Computed values

| Formula | Space group | Functional | Remark | Formation energy referenced to the C2/m phases of Y4Ni4Ga and Y4Ru4Ga [meV atom⁻¹] |
|---|---|---|---|---|
| Y4NiRu3Ga | Cm, No. 8 | HSE06 hybrid DFT | doubtful: it includes the strain energy of another functional's geometry | -6.796 |